DFT results

Within PET-OMat-S (machine-learned potential), tetragonal YReSi (space group P4/nmm) (remark: without LO-TO splitting) is found to have a highest phonon wavenumber at q = 0 (without LO–TO splitting) of 335 cm^-1. rhombohedral Li2Co3TaO8 (space group R-3m) was studied in TPSS, where its conduction-band effective mass equals 1.15 mₑ.